Computed values

According to r2SCAN+rVV10, the reaction B2H6 → B2H5* + H* (in which further bonds part too, opening one of the surface's Si-O bonds) on dried amorphous SiO2, with strained, exposed Si and 1.4 free OH per nm² (1.45 nm² cell) (remark: one patch of a glass that a learned potential made; the slab has a lower form) has a B-O distance at the transition state (a bond that the reaction forms) of 1.84 Å, a H-Si distance at the transition state (a bond that the reaction forms) of 1.68 Å, a B-H distance at the transition state (a bond that the reaction breaks) of 1.26 Å, a O-Si distance at the transition state (a bond that the reaction breaks) of 1.82 Å, a lower bound on the transition state's imaginary frequency of 318 cm-1 and a zero-point correction to the transition-state energy (relative to the separated reactants) of 0.02 eV.